Computed values

Crystal; Space group; System; Method; Remark; Result
amorphous phase of Nb₂O₅; -; one H2 molecule, guest at the saddle point in one glass model's migration bottleneck, inside a ring with 5 Nb and 5 O members, centred 1.75 Å from the nearest atom before gas insertion, tightest contact H to O 2.12 Å; r2SCAN+rVV10; a learned potential made the glass; "highest harmonic frequency of the guest (host atoms fixed) 4500 cm-1; 2nd highest harmonic frequency of the guest (host atoms fixed) 920 cm-1; guest harm. vib. freq. (3rd highest, glass fixed) 640 cm-1; 4th highest harmonic normal-mode frequency of the gas species with the glass network fixed 430 cm-1; 5th highest harmonic normal-mode frequency of the gas species with the glass network fixed 320 cm-1"
Ti2N; P42/mnm; interstitial Co; DFT-r2SCAN; -; "local magnetic moment on Co 0.0 μB; V_rel 9.3 Å3; d_min(Co-Ti) 2.15 Å; d_min(Co-N) 2.60 Å"
a-InGaZnO (In:Ga:Zn = 1:2:1); -; "O atom (bonded to 4 In; 3.19 Å from the defect) at an O vacancy holding one H (charge +1; as H on metal; the missing O was bonded to 1 In, 2 Ga and 1 Zn; nearest metals Ga at 1.8 Å, In at 2.0 Å, Ga at 2.5 Å, Zn at 2.6 Å and Ga at 3.7 Å)"; DFT-r2SCAN; "such values missed their lab check; a learned potential made the glass"; "nuclear quadrupole coupling constant C_Q of ¹⁷O 1.70 MHz; asymmetry parameter η of the electric field gradient tensor 0.60"
(1̄11)-oriented monoclinic HfO₂ after surface hydroxylation (2.3 × 10¹⁴ terminal and 2.3 × 10¹⁴ bridging OH groups/cm²); -; N atom (bonded to N and O) of intact adsorbed N2O, θ = 0.76 nm⁻²; r2SCAN ΔSCF on r2SCAN+rVV10 geometries; not checked against measurements; initial-state part of the N 1s shift (relative to N bonded to N and O in gaseous N2O) 0.47 eV
cubic gallium(III) phosphide; -; V_Ga, charge -1, spin 1, about C3v symmetry, nucleus: Ga with 4 P at 2.33 to 2.39 Å, 4.44 Å from the atom with the most spin, mean of 3 alike; r2SCAN on HSE06 geometries; "rough, as it's sensitive to the k-mesh; the isotropic part lacks core polarization; in a test radical the isotropic part was over 25% off the all-electron value"; "isotropic hf interaction constant a of ⁶⁹Ga 6.16 MHz; ⁶⁹Ga anisotropic hyperfine parameter b (A∥ = a + 2b) 1.15 MHz"
elementary step CH₃CNCH₂* → CH₂CNCH₂* + H* at the Ni/Si-terminated (111) surface of NiSi; -; -; harmonic transition-state theory on RPBE//rev-vdW-DF2; -; "log10 k_f(200 °C) in s⁻¹ 0.9; log10 k_f(300 °C) in s⁻¹ 3.0; log10 k_f(400 °C) in s⁻¹ 4.4"
clean copper (111) surface; -; "reaction iPrOH → C3H7O* + H* (by C-H scission; iPrOH = isopropanol), 0.88 nm² supercell"; optB88-vdW//r2SCAN+rVV10; "r2SCAN+rVV10 missed its lab check on barriers; a structure isn't fully relaxed"; "ΔE‡ (from the adsorbed state) 1.40 eV; E_TS − E(separated reactants) 0.80 eV"
the aqueous cleavage of the Si-O bond of Si(OH)3-OCH3 (a cluster model of deposited SiO2) by HF with H3O⁺; -; 3 further explicit waters, etchant at 1 mol/L, its parts already together, associative path; r2SCAN-D4/SMD//B3LYP-D4; this method missed its lab check; "ΔG_RC relative to isolated reactants (T = 25 °C) 18.1 kJ mol⁻¹; Gibbs free energy of the first transition state (Si-F bond formation and 3 H transfers) relative to the separated reactants at 25 °C 50.8 kJ mol⁻¹; Gibbs free energy change for forming the intermediate adduct from the separated reactants at 25 °C 11.0 kJ mol⁻¹; Gibbs free energy change ΔG on going from the separated reactants to the second TS (Si–O scission) at 25 °C 18.1 kJ mol⁻¹; Gibbs energy ΔG of the post-reactive complex relative to the reactants at infinite separation (25 °C) -15.6 kJ mol⁻¹"
diamond cubic Si; Fd-3m; Tl on Si's site, charge -1, atom: Si with 3 Si at 2.33 Å and 1 Tl at 2.53 Å, 2.5 Å from the defect; HSE06 ΔSCF on r2SCAN geometries; "such values missed their lab check; one k-point can split like atoms by about 0.3 eV; the frozen core may make Si's shifts 10 to 20% too large"; Si 2p core-level shift relative to the perfect crystal -0.79 eV
TiN(111) capped with a complete NH layer in place of the next N layer; -; reaction N-H* + MoCl5 → N-MoCl4* + HCl, 0.93 nm² supercell; r2SCAN+rVV10; -; "H–Cl separation at the saddle point for the bond that forms 1.31 Å; Mo–N separation at the saddle point for the bond that forms 2.98 Å; N–H separation at the saddle point for the bond that breaks 2.76 Å; Mo–Cl separation at the saddle point for the bond that breaks 2.63 Å; minimum possible magnitude of the transition state's imaginary frequency 18 cm-1; ΔE_ZPE of the transition state with respect to the isolated reactants -0.09 eV"
melt-quenched amorphous InGaZnO₄ (quench rate 3 K/ps); -; "O atom (bonded to 1 In, 1 Ga and 1 Zn; 2.41 Å from the defect) at an O vacancy holding two H (charge 0; as two H on metals; the missing O was bonded to 1 In, 1 Ga and 2 Zn; nearest metals Ga at 1.9 Å, Zn at 2.2 Å, In at 2.4 Å, Zn at 2.5 Å and Ga at 3.5 Å)"; DFT-r2SCAN; "not checked against measurements; a learned potential made the glass; with the core hole its sign may differ"; "initial-state contribution to the O 1s binding energy shift from the average over O atoms in the defect-free film 0.36 eV; initial-state contribution to the O 1s binding energy shift, referenced to the same atom with no defect present 0.06 eV"
Mo/Mo(110), single adatom at a close-packed step with alternating Mo and Mg edge atoms; -; -; transition-state theory on r2SCAN+rVV10; "this method missed its lab check on barriers; the adatom is metastable, as it's lower once it enters or rearranges the surface; the slab's magnetism may be an artefact; the added element's arrangement is assumed"; "Γ_hop per path for step descent at 25 °C 6.2e-23 s⁻¹; Γ_hop per path for step descent at 100 °C 7.6e-16 s⁻¹; Γ_hop per path for step descent at 250 °C 9.2e-08 s⁻¹; Γ_hop per path for step descent at 400 °C 0.0028 s⁻¹"
pentane-2,4-dionate on the Rh(211) surface; -; 1.07 nm² cell, acac: acetylacetonate; rev-vdW-DF2; not checked against measurements; "mean formation energy per adsorbate at 0.9 per nm², referenced to CH₄(g), H₂O(g) and H₂(g) 3.60 eV; mean formation energy per adsorbate at 1.9 per nm², referenced to CH₄(g), H₂O(g) and H₂(g) 3.68 eV; mean formation energy per adsorbate at 2.8 per nm², referenced to CH₄(g), H₂O(g) and H₂(g) 3.88 eV; mean formation energy per adsorbate at 3.7 per nm², referenced to CH₄(g), H₂O(g) and H₂(g) 4.49 eV; mean formation energy per adsorbate at 4.7 per nm², referenced to CH₄(g), H₂O(g) and H₂(g) 4.84 eV"
Al(N(CH3)3) adsorbed on Al-terminated θ-CuAl2(001); -; -; r2SCAN+rVV10//rev-vdW-DF2; the same calculation in rev-vdW-DF2 missed its lab check; formation energy taking Al(s), CH₄(g), NH₃(g) and H₂(g) as the reference states 2.23 eV
alpha-quartz silicon dioxide; -; N_O-Fᵢ, lowest-energy structure taken separately for each charge; DFT-HSE06; not checked against measurements; "charge-state -1 relaxation volume, Fermi level pinned to the valence band edge 29.5 Å3; relaxation volume of the defect with charge -1, electron chemical potential at the CBM 12.7 Å3"
a-InGaZnO (In:Ga:Zn = 5:1:6); -; "O atom (bonded to 2 In and 2 Zn; 2.82 Å from the defect) at an O vacancy holding one H (charge +1; as H on metal; the missing O was bonded to 3 In; nearest metals In at 2.1 Å, In at 2.3 Å, In at 2.6 Å, In at 2.9 Å and In at 3.3 Å)"; HSE06 on r2SCAN geometries; "such values missed their lab check; a learned potential made the glass"; nuclear quadrupole coupling constant C_Q of ¹⁷O -1.98 MHz
atomic S adsorbed on bare Ru(0001); -; coverage 0.99 per nm²; r2SCAN+rVV10; -; minimum S-Ru distance between adsorbate S and surface Ru 2.30 Å
In₂O₃ (amorphous); -; O atom (neighbours In at 2.09 Å (which has 5 O), In at 2.12 Å (5 O), In at 2.23 Å (7 O)), quenched structure 1, no defects, broadening of 1 eV, energy axis shifted so the ZnO peak matches experiment; r2SCAN with a full core hole; "such values missed their lab check; a learned potential made the glass"; "O K-edge absorption onset at a cross section of 0.25 Mb 530.99 eV; centroid energy of the O K-edge absorption spectrum between 528 and 548 eV 538.48 eV; O K-edge XAS peak position (1st of 4 peaks) 532.7 eV; O K-edge photoabsorption peak location (no. 2 of 4) 536.6 eV; position of the 3rd of 4 oxygen K-edge X-ray absorption peaks 539.3 eV; O K-edge NEXAFS peak position (4th of 4) 546.3 eV"
gas-phase reaction TiH(NMe2)3 → Ti(NMe2)3 + H; -; -; a collision-limit estimate on ωB97M(2)//PBE0-D3(BJ); not checked against measurements; "upper-bound log10 k(p→∞) at 200 °C, with k in s⁻¹ -15.6; upper-bound log10 k(p→∞) at 300 °C, with k in s⁻¹ -9.9; upper-bound log10 k(p→∞) at 400 °C, with k in s⁻¹ -6.0"
gaseous LaBr3⁺; -; doublet, cation of: lanthanum tribromide; ωB97X-D3(BJ); -; "smallest lanthanum–bromine internuclear separation (central atom to ligand) 2.635 Å; longest La–Br distance from the central atom to a ligand 2.786 Å; smallest ∠(Br–La–Br) 62 °; maximum Br-La-Br angle 109 °"
few-layer MoSe₂ (N = 6, stacking order AbA BcB AbA BcB AbA BcB); -; stacking listed bottom to top, anions in uppercase; rev-vdW-DF2; not checked against measurements; "valence band edge E_v relative to the vacuum above the top surface -5.240 eV; CB edge position vs. top vacuum level -4.351 eV"
an isolated pair of neutral Zn and Bi atoms; -; lowest electronic state found, relative to the separate atoms; scalar-relativistic PBE0; not checked against measurements; "E_int at R = 0.35 Å 8666.4 eV; E_int at R = 0.4 Å 5972.0 eV; E_int at R = 0.45 Å 4231.8 eV; E_int at R = 0.5 Å 3030.8 eV; E_int at R = 0.6 Å 1602.4 eV; E_int at R = 0.7 Å 908.2 eV"
amorphous In-Ga-Zn oxide (In:Ga:Zn = 3:1:1); -; "Zn atom (bonded to 5 O; 3.74 Å from the defect) at interstitial H (charge -1; as H on metal; nearest metals In at 1.9 Å, In at 1.9 Å, Ga at 2.7 Å, Zn at 3.0 Å and Zn at 3.0 Å)"; DFT-r2SCAN; "such values missed their lab check; a learned potential made the glass; usually not the lowest form at this charge; includes a lasting rearrangement of the glass"; "nuclear quadrupole coupling constant C_Q of ⁶⁷Zn -20.8 MHz; asymmetry parameter η of the electric field gradient tensor 0.41"
molecular O₂ trapped interstitially in an amorphous In/Ga/Zn oxide, In:Ga:Zn = 3:1:2; -; at the edge of a void, settling at charge 0 as a triplet O₂ molecule attached by a 2.59 Å O–In bond, the remaining O having zero metal coordination; HSE06 (relaxed in HSE06); "a learned potential made the glass; not checked against measurements, and a related check on crystals missed; one site in one model"; effective correlation energy U 0.29 eV